DFT results

* TiWN2 in No. 156, neutral Vac_W defect (site 2 of 2), 32 atoms per supercell: GGA-PBEsol mean density of states in a window of roughly ±0.4 eV centred on EF 0.600 states/eV per atom